Calculated properties

DFT-PBEsol run on Si(001)-2×1 with all other surface sites capped by H, band of the antisymmetric Si-H stretch of SiH3 bonded to Ge (2 modes per cell) at the reacting site after the step SiH3CH3(g) → SiH3* + CH3* (at neighbouring atoms of two dimers in one row (bare Ge and bare Ge)), 2.4 nm² cell (remark: not checked against measurements; the product may have lower forms; rough, from few k-points) finished: infrared intensity per cell, sum of the two in-plane polarizations = 190 km/mol
DFT-r2SCAN run on monoclinic zirconia [P2_1/c], Rh substitutional on Zr, net spin 1 μB at charge -2 and 0 μB at charge -3 (remark: one charge is never the lowest (negative U); such barriers missed their lab check, and real ones can be far lower) finished: E_b,n (classical, CC diagram, q = -2 before capture) = 0.02 eV, E_b (Marcus), electron capture, q = -2 = 0.01 eV
r2SCAN+rVV10 run on initially unpassivated copper (110) surface with sulfur adsorbed to an areal density of 5.6 atoms/nm², reaction H2S(g) → S(surface) + H2(g), 0.72 nm² cell (remark: this method missed its lab check) finished: mean reaction energy between zero coverage and this coverage = -1.86 eV
ωB97M-V//ωB97X-D3(BJ) run on gas-phase dissociation HfF4(SMe2)⁻ (in loosely held pieces) → HfF3(SMe2) + F⁻ (remark: not checked against measurements) finished: fragmentation energy at 0 K = 4.37 eV